r2SCAN+rVV10 run on (111) surface of MgO, hydroxylated with 13.1 bridging OH per nm², gain peak (mostly the O-H stretch of OH bonded to three Mg) in the infrared difference spectrum (after less before, reacting groups only, field normal to the surface, 20 cm-1 line width) of the step O-H* + Hf(NMe2)4 → O-Hf(NMe2)3* + HNMe2, 0.9 nm² surface cell (remark: such values missed their lab check in r2SCAN+rVV10; the product may have lower forms) finished: harmonic wavenumber = 3866 cm-1
GGA-PBEsol run on amorphous InGaZnO4 surface with 6.9 OH groups per nm², band of the antisymmetric deformation of CH3 bonded to C (4 modes per cell) at the reacting site after the step O-AlMe(OiPr)* + H2O → O-Al(OH)(OiPr)* + CH4 (earlier: AlMe2(OiPr) monomer binds at O-H and loses Me as CH4), 1.2 nm² surface cell (remark: such values missed their lab check in r2SCAN+rVV10; one small patch, and a learned potential made the glass; the product may have lower forms) finished: intensity-weighted mean harmonic frequency = 1422 cm-1
r2SCAN+rVV10 run on α-cristobalite SiO2(101) with 4.9 single silanols per nm², gain peak (mostly the O-H stretch of hydrogen-bonded OH bonded to Si) in the infrared difference spectrum (after less before, reacting groups only, field normal to the surface, 20 cm-1 line width) of the step Mg-O-H* + Hf(NMe2)4 → Mg-O-Hf(NMe2)3* + HNMe2 (earlier: MgCp2 binds at O-H and loses Cp as CpH, then H2O replaces the grafted group's Cp with OH, releasing CpH), 1.6 nm² cell (remark: such values missed their lab check in r2SCAN+rVV10; other bonds also changed, which the equation doesn't show; the product may have lower forms) finished: harmonic wavenumber = 2782 cm-1
RPBE at r2SCAN's lattice run on Cu2O in Pn-3m, Cl on O's site next to interstitial H, charge -2, C1 symmetry, local vibrational mode: the 3rd highest of 3 (remark: the structure may be metastable in r2SCAN) finished: harmonic wavenumber = 902 cm-1
GGA-PBEsol run on Ru(0001) covered by a quarter monolayer of hcp-hollow O in a (2×2) structure, band of the symmetric C-H stretch of CH3 bonded to Ru (one mode per cell) at the reacting site after the step Pt(MeCp)Me3 → Pt(MeCp)Me2* + Me*, 1.0 nm² surface cell (remark: such values missed their lab check in r2SCAN+rVV10; the product may have lower forms) finished: harmonic wavenumber = 2915 cm-1
GGA-PBEsol run on clean Mo(110), band of the Si-F stretch of F bonded to Si (one mode per cell) at the reacting site before the step F* + SiF3* → SiF4 (earlier: SiF4 dissociates at its bond to F), 1.1 nm² surface cell (remark: such values missed their lab check in r2SCAN+rVV10) finished: harmonic wavenumber = 875 cm-1
GGA-PBEsol run on (0001)-oriented β-Si3N4 with 6.0 NH2 and 6.0 NH surface species per nm², band of the antisymmetric N-H stretch of NH2 bonded to Hf (the lower in wavenumber of 2 such; one mode per cell) at the reacting site after the step N-HfCl2(NH2)* + NH3 → N-HfCl(NH2)2* + HCl (earlier: HfCl4 binds at N-H and loses Cl as HCl, then NH3 replaces the grafted group's Cl with NH2, releasing HCl), 1.5 nm² surface cell (remark: such values missed their lab check in r2SCAN+rVV10; the product may have lower forms) finished: harmonic wavenumber = 3424 cm-1
RPBE at r2SCAN's lattice run on monoclinic ZrO2 in P21/c, no. 14, oxygen-site nitrogen paired with zirconium-site gallium, charge +3, at a 3-fold site of O, C1 symmetry, local vibrational mode: the 2nd highest of 2, mainly a stretch of O-N (remark: its lab check passed, but had no case like this) finished: harmonic wavenumber = 953 cm-1
GGA-PBEsol run on W(110) with a (2×1) half-layer of O in threefold hollows, band of the skeletal bend at N bonded to two C and two W (mixed with the antisymmetric W-N stretch of N bonded to two C and two W; the lower in wavenumber of 2 such; one mode per cell) at the reacting site after the step SiMe3(NMe2) → SiMe3* + NMe2*, 1.1 nm² surface cell (remark: such values missed their lab check in r2SCAN+rVV10; the product may have lower forms) finished: harmonic wavenumber = 447 cm-1
r²SCAN run on rhombohedral LaAlO3, oxygen-site nitrogen paired with aluminum-site hafnium, charge +2, C1 symmetry, further mode above the host's phonon bands: the 3rd highest of 3, largest on an O with 2 Al and 3 La as neighbours finished: harmonic wavenumber = 798 cm-1
RPBE at r2SCAN's lattice run on wurtzite GaN in P63mc, Be on Ga's site next to Mn on Ga's site, charge +1, Cs symmetry, local vibrational mode: the highest of 3 found about its light atoms, in a phonon gap (remark: its lab check passed, but had no case like this) finished: harmonic wavenumber = 465 cm-1
GGA-PBEsol run on hydroxylated (-111) surface of monoclinic HfO2 with 2.3 terminal OH/nm² and 2.3 bridging OH/nm², band of the Ta-Cl stretch of Cl bonded to Hf and Ta (mixed with the Ta-Cl stretch of Cl bonded to Ta; one mode per cell) at the reacting site after the step O-H* + TaCl5 → O-TaCl4* + HCl, 1.3 nm² surface cell (remark: such values missed their lab check in r2SCAN+rVV10; the product may have lower forms; less sure, as it couples to atoms that were held) finished: harmonic wavenumber = 311 cm-1
RPBE at r2SCAN's lattice run on hexagonal La2O3 in P-3m1, no. 164, oxygen-site nitrogen paired with oxygen-site fluorine, charge 0, at a 6-fold site of O and a 4-fold site of O, Cs symmetry, local vibrational mode: the only one (remark: its lab check passed, but had no case like this; may lie within the host's longitudinal optical band) finished: harmonic wavenumber = 558 cm-1
PBEsol at r2SCAN's lattice run on θ-Al2O3 in C2/m, interstitial H, charge -1, Cs symmetry, local vibrational mode: the 2nd highest of 3 finished: harmonic wavenumber = 1732 cm-1
GGA-PBEsol run on clean Ge(001)-2×1, band of the scissor of BH2 bonded to two Ge (one mode per cell) at the reacting site after the step BH3(g) → BH2* + H* (at the two atoms of one dimer (bare Ge and bare Ge)), 2.6 nm² cell (remark: other bonds also changed, which the equation doesn't show; the product may have lower forms) finished: harmonic wavenumber = 1007 cm-1
RPBE at r2SCAN's lattice run on Al1 N1, aluminum-site silicon paired with aluminum-site gallium, charge -1, Cs symmetry, local vibrational mode: the only one, mainly a stretch of N-Si finished: harmonic wavenumber for a supercell of 72 lattice sites with single-k-point sampling = 963 cm-1
HSE run on 2H-MoS2 in P63/mmc, vacancy of Mo next to interstitial H, 2H polytype, at the measured lattice, charge -3, Cs symmetry, local vibrational mode: the highest of 3, mainly a stretch of S-H (remark: the structure may be metastable in r2SCAN) finished: harmonic wavenumber = 2601 cm-1
r²SCAN run on zinc-blende GaAs in F-43m, C on As's site next to Si on Ga's site, charge 0, C3v symmetry, local vibrational mode: the highest of 4, shared by the defect's C and Si finished: harmonic wavenumber = 641 cm-1, harmonic wavenumber for a supercell of 64 lattice sites with single-k-point sampling = 651 cm-1, harmonic wavenumber for ²⁸Si → ³⁰Si isotopic substitution at the Si atom of the defect = 637 cm-1, harmonic frequency with ¹³C substituted for ¹²C at the defect C atom = 621 cm-1
RPBE at r2SCAN's lattice run on cubic Y2O3 in Ia-3, no. 206, oxygen-site nitrogen paired with yttrium-site aluminum, charge +3, C1 symmetry, local vibrational mode: the highest of 6 (remark: its lab check passed, but had no case like this) finished: harmonic wavenumber = 868 cm-1
GGA-PBEsol run on 2H-WSe2 in P63/mmc, Nb on W's site next to interstitial H, 2H polytype, at the measured lattice, charge 0, C2v symmetry, local vibrational mode: the 3rd highest of 4 finished: harmonic wavenumber = 708 cm-1
RPBE at r2SCAN's lattice run on hafnon (HfSiO4), oxygen vacancy paired with silicon-site boron, charge 0, Cs symmetry, local vibrational mode: the highest of 2 (remark: its lab check passed, but had no case like this) finished: harmonic wavenumber = 1214 cm-1
r2SCAN+rVV10 run on 2×1-reconstructed (100) face of silicon with one hydrogen atom chemisorbed on every dimer atom, band of the N-C stretch of CH3 bonded to N (one mode per cell) at the reacting site after the step Si-H* + Hf(NEtMe)4 → Si-NEtMe* + HfH(NEtMe)3, 1.2 nm² surface cell (remark: the product may have lower forms) finished: harmonic wavenumber = 1017 cm-1
PBEsol at r2SCAN's lattice run on 3C-SiC, silicon-site boron paired with silicon-site boron, 3C polytype, charge 0, Cs symmetry, local vibrational mode: the 3rd highest of 4, mostly of atoms other than the defect's B and B, in a phonon gap (remark: its lab check passed, but had no case like this) finished: harmonic wavenumber = 674 cm-1
RPBE at r2SCAN's lattice run on hexagonal GeO2, hydrogen interstitial defect paired with germanium-site yttrium, charge 0, C1 symmetry, local vibrational mode: the highest of 4, mainly a stretch of O-H finished: harmonic wavenumber for a supercell of 72 lattice sites with single-k-point sampling = 3283 cm-1